DFT results

| Compound | Symmetry | Theory | Distance to the next valence band [eV] |
|---|---|---|---|
| BaTe | Pm-3m | r2SCAN+rVV10 | 1.90 |
| Li2TlTaS4 | I-42m | r2SCAN meta-GGA | 0.67 |
| yttrium monoaluminate (YAlO3) | R-3c | r2SCAN meta-GGA | 0.33 |
| paraelectric antimony sulphoiodide | Pnma | r2SCAN+rVV10 | 0.00 |